With transition-state theory on rev-vdW-DF2//r2SCAN+rVV10 (no better than guessing on published processes), we obtain for the initial uptake of isopropoxodimethylaluminium after the inhibitor (dimethylamino)trimethylsilane (100 Pa; a full layer wherever it stays) on bare W(110) as against amorphous SiO₂ with 4.1 × 10¹⁴ OH/cm² (precursor pressure at the surface 10 Pa) (remark: this method missed its lab check on sticking probabilities; first steps on ideal surfaces, not a film's selectivity; one patch of a glass that a learned potential made; the limits are for a further step that takes 1 s or no time; the reference surface relaxed to a lower form; the slab has a lower form; this approach missed its lab check on selectivity; uptake on SiO2 is rough; uptake on W(110) is rough) a lower limit of log10 of the uptake rate on W(110) over that on SiO2 (150 °C) of 2.8, a lower limit of log10 of the uptake rate on W(110) over that on SiO2 (250 °C) of 2.6, a upper limit of log10 of the uptake rate on W(110) over that on SiO2 (150 °C) of 8.6 and a upper limit of log10 of the uptake rate on W(110) over that on SiO2 (250 °C) of 7.3. Calculations on Bi at a substitutional site in diamond (carbon) (q = +1) with HSE06 (partly with r2SCAN force constants) + T-matrix (remark: not checked against measurements; from a small supercell, whose images affect the defect strongly) yield a resonant phonon-scattering frequency of 5.0 THz.